Calculations on Cu(In) Σ11 (113)/[1-10] symmetric tilt grain boundary, fcc Cu host with In at the boundary (one impurity atom per 0.85 nm²) with PBEsol (remark: the same calculation in r2SCAN missed its lab check) yield an E_seg at the most favorable segregation site, relative to a substitutional site in bulk Cu (negative if bound) of -0.39 eV.